* rhombohedral BaTiO3 in R3m, Sc on Ti's site: DD-RSH-CAM nearest-neighbour distance d$_{NN}$ of Sc (neighbour: O), charge +1 2.02 Å, Sc displacement from the ideal lattice site, charge state +1 0.25 Å, nearest-neighbour distance d$_{NN}$ of Sc (neighbour: O), charge -1 2.08 Å, Sc displacement from the ideal lattice site, charge state -1 0.11 Å